Computed values

Task: estimate the vdW-DF-cx result for Sr9LaPd4In2 (space group C2/m) (large pair separation).
Answer: DOS within ~0.4 eV of EF 0.630 states/eV per atom